crystal & space group & system & functional & Curie temperature T$_{C}$ by total-energy mapping [K] \\
\hline
GdBrCl & R3m & - & r²SCAN+rVV10 fit to orders, Monte Carlo & 334 \\
NaMn$_{6}$O$_{12}$P & I4$_{1}$/acd & transition: Curie & r²SCAN+U fit to orders, Monte Carlo & 213 \\
Mn$_{8}$Co$_{4}$Cd$_{3}$LiS$_{16}$ & P-4m2 & transition: Curie & r²SCAN fit to orders, Monte Carlo & 328 \\
CrSeAt & Pmmn & - & r²SCAN+rVV10 fit to orders, Monte Carlo & 206 \\
CrK$_{2}$Se$_{3}$ & C2/c & - & r²SCAN+rVV10 fit to orders, Monte Carlo & 60 \\
KCrTeSe & F-43m & - & r²SCAN+rVV10 fit to orders, Monte Carlo & 326 \\
V$_{3}$CrO$_{8}$ & P-1 & - & r²SCAN+U fit to orders, Monte Carlo & 139 \\